First-principles data

| Compound | Symmetry | System | Functional | Remark | Result |
|---|---|---|---|---|---|
| gaseous Cr(C6H6) | - | name: (benzene)chromium | ωB97M-V//ωB97X-D3(BJ) | not checked against measurements | IP_vert 5.23 eV; ionization energy (adiabatic) 5.02 eV; EA_vert 0.01 eV; adiabatic electron affinity for forming the anion as weakly bound fragments 0.63 eV; anion vertical detachment energy (anion consists of loosely bound fragments) 0.73 eV |
| interstitial H in amorphous In-Sn-Zn oxide (In:Sn:Zn = 3:1:2) | - | mean over O sites bonded to 4 In | r²SCAN | a learned potential made the glass; not checked against measurements | site energy relative to the O-site mean in charge state +1 0.13 eV |
| cubic scandium trialuminide | No. 221 | unsupported 1.3-nm-thick nanosheet with (110) faces, made, 9-atomic-layer slab, Al termination on both surfaces, ordered O overlayer adsorbed on the upper one at a coverage of 4.2 atoms/nm², 300 K, current ∥ [001], atomic-sphere projection | r²SCAN | - | fraction of the ballistic conductance carried by layer 6 from the top (Al/Sc) 17.2 %; ballistic conductance projected onto layer 7 from the top (Al), normalised to the total 4.5 %; fraction of the ballistic conductance carried by layer 8 from the top (Al/Sc) 20.1 %; ballistic conductance projected onto layer 9 from the top (Al), normalised to the total 7.1 % |
| a-SiO$_{2}$ bearing 4.1 Si–CH$_{3}$ groups per nm² | - | one impact of a neutral 35 eV Ar atom, incident along the normal, on a line that passes 0.98 Å from H 1.2 Å above the top and 1.54 Å from H 1.4 Å above the top, slab at 0 K | r²SCAN molecular dynamics | not checked against measurements; the total energy wasn't well conserved; one trajectory, not a mean; a learned potential made the glass | reflected Ar kinetic energy 1.11 eV; final-to-initial energy ratio of scattered Ar 3.2 % |
| dmap elimination, SiI$_{3}$OCH(CH$_{2}$N(CH$_{3}$)$_{2}$)(CH$_{3}$)* → dmap* + SiI$_{3}$*, on Ni/Si-terminated NiSi(010) (b < a < c axis convention) | - | dmap: 1-dimethylamino-2-propoxide | optB88-vdW//rev-vdW-DF2 | the same calculation in rev-vdW-DF2 missed its lab check; the path may rise further; it probably has a faster way to split; only an estimate, as no saddle converged | E$_{a}$,app (from the gas-phase reactant) -1.68 eV |
| SiF$_{2}$CH$_{3}$* on Co/Si-terminated CoSi$_{2}$(110) | - | - | rev-vdW-DF2 | - | q$_{Bader}$(ads) -0.01 e; ΔΦ upon adsorption (1 adsorbate per 1.21 nm²) 0.18 eV; highest harmonic wavenumber of the adsorbate 3029 cm⁻¹ |
| the reaction OH* → H* + O* on Rh(111) precovered with 9.9 O per nm² | - | 1.01 nm² cell | harmonic transition-state theory on r²SCAN+rVV10//rev-vdW-DF2 | the same calculation in rev-vdW-DF2 missed its lab check on clean surfaces' barriers; the layer rearranges into a higher form than its reference, and a lower one may exist; the search may have missed a lower arrangement of the layer; the slab's lower magnetic state isn't used | log10 of the backward rate constant in site⁻¹ s⁻¹ at 300 °C and unit coverages 5.8 |
| amorphous In-Ga oxide (In:Ga = 2:1) | - | O atom (bonded to 2 In and 1 Ga; 3.08 Å from the defect) at interstitial H (charge -1; as H on metal; nearest metals Ga at 1.7 Å, In at 2.2 Å, In at 2.8 Å, Ga at 2.9 Å and Ga at 3.1 Å) | HSE06 on r²SCAN geometries | such values missed their lab check; a learned potential made the glass; the structure isn't a minimum in HSE06; usually not the lowest form at this charge | C_Q (e²qQ/h) of ¹⁷O 2.75 MHz |
| clean (110) surface of rutile-phase GeO$_{2}$ following HCl adsorption to a coverage of 3.7 molecules/nm² | - | removal of one surface atom as H2O(g), surface unit cell of 1.07 nm² | HSE06//r²SCAN+rVV10 | not checked against measurements; an upper bound; sensitive to the slab's thickness | minimum removal energy over the sites sampled, any ligands coming from the surface 3.03 eV |
| gaseous ZnCl2(NCMe) | - | name: (acetonitrile)dichlorozinc | binary-encounter-Bethe (BEB) theory on G0W0 levels//ωB97X-D3(BJ) | not checked against measurements | electron energy E$_{max}$ at peak ionization cross section 79 eV |
| RuSi | Pm-3m | Cr on Ru's site, rich limits set by the pure elements or spontaneous vacancies, ignoring other compounds | PBEsol on r²SCAN geometries | not checked against measurements; may not be converged with the cell's size | defect formation energy of dissolved Cr, Ru-rich chemical potentials, bulk Cr reference 0.26 eV; defect formation energy of dissolved Cr, Si-rich chemical potentials, bulk Cr reference -0.66 eV |
| diffusion of the pair of substitutional Mo and a vacancy on Al sites along the coincidence interface of Al3Sc(111) with O-terminated α-quartz SiO2(0001) | - | 3:4 surface unit cells, twist angle 30°, in-plane strain in SiO$_{2}$ of 1.7% and 1.7% | r²SCAN | this method missed its lab check; an idealized interface; a lower structure may exist | ΔE$_{seg}$ (reference: same defect in bulk Al$_{3}$Sc, negative = segregation favored) -2.13 eV |
| clean W(110) | - | O atom (bonded to C, and to W of the surface) of intact adsorbed W(CO)6, θ = 0.88 nm⁻² | r²SCAN on r²SCAN+rVV10 geometries | partly dissociated, with a bond stretched by over 18%; at best metastable, as a reacted form is lower | O Bader charge (ground state) -1.17 e; Bader charge on core-ionised O, counting the hole's positive charge -0.77 e; adsorbate's uptake of Bader electrons in response to core ionisation (overstates the charge transfer) 0.87 |
| cubic columbium carbide | No. 225 | $\mathrm{O_{i}}$ diffusion, lowest-energy state has O occupying a C site with that C displaced, O$_{2}$ partial pressure 1 bar, assuming dilute solution and no compound | r²SCAN+rVV10 + harmonic transition-state theory on rescaled r²SCAN geometries and vibrations | not checked against measurements; the defect's cell may have distorted, which slightly raises its energy; reaching this path from the most stable site may cost more | log₁₀[Φ/(atoms m⁻¹ s⁻¹)] at 100 °C -17.9; log₁₀[Φ/(atoms m⁻¹ s⁻¹)] at 400 °C -2.0; log₁₀[Φ/(atoms m⁻¹ s⁻¹)] at 800 °C 5.5 |
| reduced-density amorphous InGaZnO$_{4}$ (ρ = 5.24 g cm⁻³) | - | O atom (neighbours Ga at 1.82 Å (which has 4 O), Zn at 1.94 Å (4 O), Zn at 1.96 Å (4 O)), pristine, quenched model 7, 1 eV broadening, energies calibrated against the measured ZnO peak | r²SCAN with a full core hole | such values missed their lab check; a learned potential made the glass | oxygen K-edge XAS onset (0.25 Mb cross-section threshold) 532.20 eV; O K-edge absorption centroid position in the 528–548 eV window 538.51 eV; oxygen K-edge absorption peak energy (1st of 3 peaks) 534.2 eV; O K-edge absorption peak energy (2nd of 3 peaks) 538.1 eV; position of the 3rd of 3 oxygen K-edge X-ray absorption peaks 545.7 eV |
| reaction SiH3CH3* → CH3* + SiH3* on Si-terminated IrSi(011) (axes b < a < c) precovered with 7.6 Si per nm² | - | 1.57 nm² surface supercell | harmonic transition-state theory on RPBE//rev-vdW-DF2 | the surface itself rearranges; the reactant is unbound in this method, so this means little | log₁₀ of the forward rate constant k$_{f}$ (s⁻¹) at 200 °C -6.1; log₁₀ of the forward rate constant k$_{f}$ (s⁻¹) at 300 °C -3.2; log₁₀ of the forward rate constant k$_{f}$ (s⁻¹) at 400 °C -1.1 |